Computed values

Calculations on MnNi2Zn in No. 47 (+1.5% shear, axes [010] and [100]) with PBE+rVV10L yield a N(E) within ~0.2 eV of EF of 0.439 states/eV per atom, an average vF of 4.503 10⁵ m/s, a spin polarization around the Fermi energy of 3.40 %, a maximum site-projected spin moment of 3.375 Bohr magnetons, an energy relative to the unstrained structure of 1.001 meV/atom and a σ_shear of 1.790 GPa. Calculations on ordered ZnS0.5Se0.5 in No. 166 with DFT (PBEsol) yield a N(E) within ~0.2 eV of EF of 0.178 states/eV per atom and an average vF of 3.769 10⁵ m/s. Calculations on HfFeGe in P-62m (-1% biaxial strain in the (10-10) plane) with rev-vdW-DF2 yield a N(E) within ~0.2 eV of EF of 0.554 states/eV per atom. With WC, we obtain for CuSn in No. 123 (fixed AlCu cell) a N(E) within ~0.2 eV of EF of 0.325 states/eV per atom and an average vF of 12.98 10⁵ m/s. Calculations on MoN2Ti in No. 160 with r2SCAN+rVV10 yield a N(E) within ~0.2 eV of EF of 0.519 states/eV per atom and an average vF of 2.503 10⁵ m/s. Calculations on GeNiPtSi in No. 26 (+2% axial strain in the [001] direction) with DFT (PBEsol) yield a N(E) within ~0.2 eV of EF of 0.242 states/eV per atom, an energy relative to the unstrained structure of 2.856 meV/atom and a stress along the uniaxial loading direction (positive for tension) of 3.265 GPa. Calculations on barium iron niobate (Ba2FeNbO6) in No. 123 ((001) plane strained biaxially by +3%, remaining dimensions unchanged) with DFT (PBE) (remark: not the ground state) yield a N(E) within ~0.2 eV of EF of 0.201 states/eV per atom, a spin polarization around the Fermi energy of -55.60 %, a maximum site-projected spin moment of 3.740 Bohr magnetons, an energy relative to the unstrained structure of 24.89 meV/atom and an average in-plane stress (tensile positive) of 8.854 GPa. Calculations on ordered Sn0.5Si1.5GeC in No. 35 with DFT (PBEsol) yield a N(E) within ~0.2 eV of EF of 0.207 states/eV per atom. Calculations on CaGe2HfMg in No. 65 (-1% (001) biaxial strain) with DFT (PBEsol) yield a N(E) within ~0.2 eV of EF of 0.279 states/eV per atom, an energy relative to the unstrained structure of 2.037 meV/atom and an average in-plane stress (tensile positive) of -1.563 GPa. With r2SCAN+rVV10, we obtain for CaGeHgSb2 in No. 187 (-2.4% (0001) biaxial strain) a N(E) within ~0.2 eV of EF of 0.434 states/eV per atom. With optB86b-vdW, we obtain for SSeSnZn in No. 38 (at 6 GPa) a N(E) within ~0.2 eV of EF of 0.258 states/eV per atom and an average vF of 5.273 10⁵ m/s. Calculations on TaWSe4 in P-6m2 (+0.75% uniaxial strain along [11-20]) with PBE+D3(BJ) yield a N(E) within ~0.2 eV of EF of 0.418 states/eV per atom, an energy relative to the unstrained structure of 0.500 meV/atom and a stress along the uniaxial loading direction (positive for tension) of 1.173 GPa. Calculations on CN2NbRu2 in No. 6 (fixed Ta2NbCN2 cell) with DFT (PBEsol) yield a N(E) within ~0.2 eV of EF of 0.732 states/eV per atom. Calculations on ordered AuGa0.5Al0.5O2 in No. 164 (fixed In2GaAlO4 cell) with DFT-LDA (remark: doubtful) yield a N(E) within ~0.2 eV of EF of 0.078 states/eV per atom. Calculations on CGe3Si2 in No. 156 (-1% (0001) biaxial strain) with revPBE yield a N(E) within ~0.2 eV of EF of 0.085 states/eV per atom. With DFT (PBEsol), we obtain for B2 AuZn (-3.6% (001) biaxial strain) a N(E) within ~0.2 eV of EF of 0.237 states/eV per atom, an average vF of 15.04 10⁵ m/s and an average in-plane stress (tensile positive) of -0.112 GPa. Calculations on ClGeSbSn in No. 38 with AM05 yield a N(E) within ~0.2 eV of EF of 0.456 states/eV per atom and an average vF of 6.306 10⁵ m/s. Calculations on InLiO in No. 123 (at 7.5 GPa) with DFT (PBE) yield a N(E) within ~0.2 eV of EF of 0.129 states/eV per atom. Calculations on a two-dimensional crystal of HfNbSe4 (+0.5% in-plane uniaxial strain perpendicular to the shortest lattice vector) with PBEsol+SOC (remark: doubtful) yield a N(E) within ~0.2 eV of EF of 0.430 states/eV per atom. Calculations on NaLiAu2Ge2 in Imm2 (+2.4% biaxial strain in the (100) plane, other dimensions held) with DFT (PBEsol) yield a N(E) within ~0.2 eV of EF of 0.268 states/eV per atom, an energy relative to the unstrained structure of 8.004 meV/atom and an average in-plane stress (tensile positive) of 2.865 GPa. Calculations on Si5Sn in No. 156 (fixed GeSi5 cell) with DFT-LDA yield a N(E) within ~0.2 eV of EF of 0.117 states/eV per atom. Calculations on Hf2PbZr3 in No. 187 with DFT-LDA yield a N(E) within ~0.2 eV of EF of 0.774 states/eV per atom. With DFT (PBE), we obtain for ZrPb3 in I4/mmm a N(E) within ~0.2 eV of EF of 0.641 states/eV per atom. Calculations on ordered In0.5Ga0.5Se0.25Te0.75 in No. 25 (at 4.5 GPa) with revTPSS yield a N(E) within ~0.2 eV of EF of 0.374 states/eV per atom.